Within PBEsol, a (100) slab of tetragonal BaPbSn2O6 (I-42m) (film thickness 8.8 Å) is found to have an ionization potential of 5.80 eV.
Within PBE0@PBE, a (11-20) film of AlBN2 (about 7 Å thick (on the ordered crystal's own axes)) is found to have an ionization potential of 6.19 eV.
A 2D form of monoclinic Hf3S4Se2 (C2/m) (thickness of 2 layers) was studied in PBE+D3(BJ), where its ionization potential equals 5.82 eV.
A 2D form of In3Ga3S3Te2Se was studied in PBE (remark: doubtful), where its ionization potential equals 5.56 eV.
Within PBEsol, a (11-20) slab of 2H-ScCuO2 (P63/mmc) (film thickness 6.4 Å) is found to have an ionization potential of 4.40 eV.
A 2D form of scacchite (MnCl2) (thickness of 3 layers) was studied in rev-vdW-DF2 (remark: not the ground state), where its ionization potential equals 6.41 eV.
Neutral V_Se in a sheet of WSeTe (supercell of 36 atoms) was studied in revPBE (remark: doubtful), where its ionization potential equals 5.27 eV.
Within PBE, a (11-20) slab of trigonal Sc2InAlN4 (P3m1) (film thickness 3.5 Å) is found to have an ionization potential of 4.46 eV.
Within PBEsol, a (010) slab of monoclinic In4AlAs5 (Cm) (film thickness 8.6 Å) is found to have an ionization potential of 5.04 eV.
The (11-20) surface of CdGeN2 (P3m1) (8.2 Å film) was studied in PW91, where its ionization potential equals 4.90 eV.
Within PBE, a (11-20) slab of trigonal MgZnO2 (P3m1) (film thickness 8.2 Å) is found to have an ionization potential of 5.63 eV.
A (110) slab of tetragonal PbSn4Se5 (I4/mmm) (film thickness 6.0 Å) was studied in HSE03, where its ionization potential equals 4.31 eV.
Within vdW-DF-C09, a (110) slab of chalcopyrite AgGaSe2 (film thickness 6.3 Å) is found to have an ionization potential of 5.79 eV.
A (11-20) slab of trigonal MgCdS2 (P3m1) (film thickness 8.2 Å) was studied in PBEsol, where its ionization potential equals 6.37 eV.
A 2D form of rhombohedral GeSb2STe3 (R3m) (1-layer slab) was studied in r2SCAN+rVV10 (remark: doubtful), where its ionization potential equals 4.61 eV.
A (11-20) slab of trigonal CuAlNCl (P3m1) (film thickness 8.1 Å) was studied in PBE+D3, where its ionization potential equals 5.06 eV.
Within r2SCAN+rVV10, a 2D form of CdI2-type PtSe2 (1-layer slab) is found to have an ionization potential of 5.97 eV.
Within PBE, a 2D form of monoclinic Bi2Br3I3 (Cm) (thickness of 2 layers) (remark: doubtful) is found to have an ionization potential of 6.39 eV.
Within PBE0@PBE, a (010) slab of monoclinic YTaO4 (P2/c) (film thickness 5.4 Å) is found to have an ionization potential of 9.26 eV.
Within PBEsol, the (10-10) surface of wurtzite GaP (P63mc) (16.6 Å film) is found to have an ionization potential of 5.19 eV. Experiment gives GaP (F-43m) an ionisation energy of 6 eV (approximate).
A (111) slab of cubic Cs2SnCl6 (Fm-3m) (film thickness 11.5 Å) was studied in PBEsol, where its ionization potential equals 6.82 eV.
Within LDA, a 2D form of GeTe is found to have an ionization potential of 4.26 eV.
Within r²SCAN, a (110) slab of tetragonal YSc3InN5 (I4mm) (film thickness 6.9 Å) is found to have an ionization potential of 3.60 eV.
Within r²SCAN, a (010) slab of orthorhombic AgAlO2 (Pna21) (film thickness 3.4 Å) is found to have an ionization potential of 6.30 eV.